Calculated properties

Within HSE06@PBE, high quartz (silica) is found to have a calculated band gap of 7.36 eV. Measurements on SiO2 (α-quartz, P3121) find a band gap of 8.9 eV.
TlAlF4 (thallium tetrafluoroaluminate) [P4/mmm] (uniaxial strain ε = +3% along [001]) was studied in PBEsol (remark: without LO-TO splitting), where its top optical phonon equals 637 cm-1.